First-principles data

We ran HSE06 on triclinic Mo8W2NbTa in P-1 and found that its ΔH_f is -0.09 eV atom⁻¹.

When hexagonal InNi2Sb in P-6m2 is calculated with LDA, the ΔH_f is -0.19 eV atom⁻¹.

When trigonal MoW2SiC4 in P3m1 is calculated with r2SCAN+rVV10, the ΔH_f is 0.35 eV atom⁻¹.

We ran MACE-MPA-0 (machine-learned potential) on cubic BiAgSrBa in F-43m and found that its ΔH_f is -0.64 eV atom⁻¹.